Simulation summary

formula; case; theory; remark; size of its energy difference between the two domains [eV]
Y impurity replacing Hf at the 180° DW on (100) in the polar o-phase (Pca2_1) of HfO2; tetragonal motif maintained across the boundary, polar layers not offset, defect with charge -1 at (0, 0, 0) in the paraelectric parent cell, 51 Å² of boundary per defect; r²SCAN+rVV10; "not checked against measurements; uncorrected for its images' field, which can attract the wall"; 0.005
Al impurity replacing Hf at the 180° DW on (100) in the polar o-phase (Pca2_1) of HfO2; with the tetragonal pattern reversed and the polar layers in register, charge -1, defect at (0, 0, 0) of the non-polar parent's cell, one defect per 51 Å² of wall; LDA on r²SCAN+rVV10 geometries; "not checked against measurements; uncorrected for its images' field, which can attract the wall"; 0.003
paired La_Hf and V_O at the 180° DW on (010) in o-Hf0.5Zr0.5O2 (Pca2_1); one defect pair of net charge +1 per 53 Å² of wall, located at (0, 0, 0) and (-0.25, -0.25, -0.25) of the non-polar parent cell, 3-coordinate oxygen site, cation species alternating plane by plane along c, tetragonal pattern conserved, polar layers in registry; HSE06 on r²SCAN+rVV10 geometries; "not checked against measurements; the defect's form is only metastable; uncorrected for its images' field, which can attract the wall; the defect changes its form as the wall passes"; 0.276